Computed values

Task: estimate the HSE06-D3(BJ)//r²SCAN+rVV10 result for the etch step Cl2(g) → Cl (on 1 O) + Cl (on 1 Ti) (Cl2 breaking its Cl-Cl bond) on clean (110) facet of rutile-structured TiO₂ (1.15 nm² cell) (remark: not checked against measurements; sensitive to the slab's thickness).
Answer: reactant adsorption energy before reaction (negative means binding) -0.60 eV and ΔE_rxn (separated reactants → product) -0.76 eV

Q: What does CCSD(T)//ωB97X-D3(BJ) give for the gas-phase dissociative ionization e⁻ + GaMe(SMe) → GaMe + SMe⁺ + 2 e⁻ (remark: not checked against measurements)?
A: The thermodynamic threshold (T = 0 K) is 11.00 eV.